Simulation summary

Calculations on TiNb2 (space group C2/m) with DFT-r2SCAN (remark: elastically unstable) yield a C$_{11}$ of 187 GPa, a C$_{12}$ of 123 GPa, a C$_{13}$ of 139 GPa, a C$_{22}$ of 205 GPa, a C$_{23}$ of 119 GPa and a C$_{33}$ of 185 GPa.